Simulation summary

When half-Heusler TaIrGe is calculated with DFT-PBEsol (remark: without LO-TO splitting), the highest zone-center phonon is 210 cm-1. When monoclinic Rb2LiAgThO4 [Cm] is calculated with MACE-MPA-0 (machine-learned potential) (remark: without LO-TO splitting), the highest zone-center phonon is 562 cm-1. When rhombohedral KScTe2 [R-3m] is calculated with DFT-r2SCAN (remark: without LO-TO splitting), the highest zone-center phonon is 239 cm-1. When tetragonal Ti2NiAu [P4mm] (-2.4% biaxial strain in the (100) plane) is calculated with DFT-PBEsol (remark: without LO-TO splitting), the highest zone-center phonon is 309 cm-1. We ran PET-OMat-S (machine-learned potential) on tetragonal ScLa2Ga3 [P4/mmm] (remark: without LO-TO splitting) and found that its highest zone-center phonon is 182 cm-1. We ran DFT-r2SCAN on monoclinic ordered HgGeP1.5As0.5 [C2] (remark: without LO-TO splitting) and found that its highest zone-center phonon is 371 cm-1. We ran MACE-MPA-0+D3(BJ) (machine-learned potential) on rhombohedral Sr2TeBr2 [R-3m] (+0.75% uniaxial strain along [0001]) (remark: without LO-TO splitting) and found that its highest zone-center phonon is 152 cm-1. When orthorhombic NbRu2 [Immm] is calculated with DFT-PBEsol (remark: without LO-TO splitting), the highest zone-center phonon is 203 cm-1.